Computed values

1. a-SiO₂ slab with 4.1 surface OH per nm², reaction Hacac → acac* + H* (by O-H scission, opening one of the surface's Si-O bonds; Hacac = acetylacetone (enol)), supercell area of 1.45 nm²: r2SCAN+rVV10 (remark: this method missed its lab check on barriers; one patch of a glass that a learned potential made; the slab has a lower form) activation barrier (from the adsorbed state) 1.42 eV, transition-state energy (relative to the separated reactants) 0.27 eV